Simulation summary

compound, system, functional, remark, "log10 of the permeability in mol/(m s Pa) (that cell's, dilute gas, 200 °C)", "log10 of the permeability in mol/(m s Pa) (that cell's, dilute gas, 400 °C)"
non-crystalline GeSe2, "one NH3 molecule, single-cell bottleneck, center-to-nearest-atom distance 2 Å in the pristine glass, closest approach 2.40 Å between H and Se", transition-state theory on r2SCAN+rVV10, "not checked against measurements; a learned potential made the glass; a lower path may be missing; the top is approximate, as no saddle converged; uncertain by an order of magnitude or more; a real film may be far more permeable", -19.5, -18.3